When a (11-20) film of ScVB4 (about 8 Å thick, with Lu for the outermost Sc) is calculated with DFT-PBEsol, the density of states within about 0.2 eV of the Fermi level is 0.335 states/eV per atom.
We ran DFT-r2SCAN on a (100)-oriented slab of Pt₄In (≈9-Å-thick layer, film plane {310} in the underlying cubic frame) and found that its density of states within about 0.2 eV of the Fermi level is 0.791 states/eV per atom.
When tetragonal AuAg₂SiSe₄(100) (I4̄2m) (t_film = 8.7 Å) is calculated with BEEF-vdW, the density of states within about 0.2 eV of the Fermi level is 0.391 states/eV per atom.
When a (101̄1)-oriented slab of AlB₂ (roughly 10 Å in thickness, outermost Al sites occupied by In) is calculated with DFT-HSE06, the density of states within about 0.2 eV of the Fermi level is 0.106 states/eV per atom.
When rhombohedral LaPt₄CuGa₂(112̄0) (R3̄m) (t_film = 4.2 Å) is calculated with rev-vdW-DF2 (remark: doubtful), the density of states within about 0.2 eV of the Fermi level is 0.508 states/eV per atom.
When a (001)-oriented slab of La₃Ni₃Ge₂ (about 8 Å thick, orientation given in the ordered crystal's axes, with scandium in place of the outermost lanthanum) is calculated with DFT-HSE06, the density of states within about 0.2 eV of the Fermi level is 0.794 states/eV per atom.
When rhombohedral Ta₆Zn₇(101̄1) (R3̄m) (t_film = 4.3 Å) is calculated with DFT-r2SCAN, the density of states within about 0.2 eV of the Fermi level is 0.780 states/eV per atom.
We ran DFT-r2SCAN on half-Heusler MgCuSb(110) (t_film = 10.9 Å) and found that its density of states within about 0.2 eV of the Fermi level is 0.149 states/eV per atom.
When a (111)-oriented slab of MoO₂ (roughly 8 Å in thickness, outermost O sites occupied by Se) is calculated with DFT (LDA), the density of states within about 0.2 eV of the Fermi level is 0.603 states/eV per atom, the spin polarisation near the Fermi level is -7.80 % and the largest spin moment on one atom is 1.383 μB.
When monoclinic Ga₈Al₃(100) (C2/m) (t_film = 8.5 Å) is calculated with PBEsol+SOC (remark: doubtful: the cells may differ in a second way, such as a distortion that only some of them made, so their differences needn't come from the stated change), the density of states within about 0.2 eV of the Fermi level is 0.340 states/eV per atom.
We ran DFT-PBEsol on orthorhombic Sc₂ZrN₃(001) (Immm) (t_film = 4.8 Å) and found that its density of states within about 0.2 eV of the Fermi level is 0.378 states/eV per atom.
When tetragonal Hf₂Ti₃CN₄ (I4mm) is calculated with r2SCAN+SOC, the density of states within about 0.2 eV of the Fermi level is 0.371 states/eV per atom.